DFT results

PBEsol gives uraninite (uranous oxide) a lattice constant a of 5.355 Å. In experiments on it, a = 5.47 Å (cubic).